benzotriazole adsorbed on hydroxylated monoclinic ZrO2(-111), with 4.5 bridging OH per nm², coverage 0.75 per nm², intact; HSE06-D3//r2SCAN+rVV10 (remark: not checked against measurements; at best metastable, as a reacted form is lower in r2SCAN+rVV10; a bond of the surface opens); electronic adsorption energy ΔE_ads, exothermic negative -1.58 eV